Simulation summary

The Fe_Ga-Sn_Ga complex in wurtzite GaN (charge 0, spin 2, about Cs symmetry, nucleus: Ga with 4 N at 1.91 to 1.96 Å, 3.13 Å from the atom with the most spin, mean of 2 alike) was studied in hybrid DFT (HSE06) (remark: the isotropic part lacks core polarization), where its principal ⁶⁹Ga hyperfine value (smallest in size) equals 9.14 MHz, its principal ⁶⁹Ga hyperfine value (middle in size) equals 10.1 MHz and its principal ⁶⁹Ga hyperfine value (largest in size) equals 11.8 MHz.
The Mg_Ga-N_O complex in beta-Ga₂O₃ (C2/m) (charge +3, spin 1/2, on the O site with 3 Ga at a mean 1.91 Å and the Ga site with 6 O at a mean 2.00 Å, about C1 symmetry, nucleus: Ga with 6 O at 1.89 to 2.25 Å, 3.01 Å from the atom with the most spin) was studied in hybrid DFT (HSE06) (remark: the isotropic part lacks core polarization), where its principal ⁶⁹Ga hyperfine value (smallest in size) equals 6.45 MHz, its principal ⁶⁹Ga hyperfine value (middle in size) equals 6.48 MHz and its principal ⁶⁹Ga hyperfine value (largest in size) equals 9.48 MHz.